DFT results

GB diffusion of S in the Σ5 (310)[001] symmetric tilt GB of fcc Au; RPBE (remark: the same calculation in r2SCAN missed its lab check); segregation energy from the Au lattice interior, most stable bulk site as reference (negative = stable segregation) -0.72 eV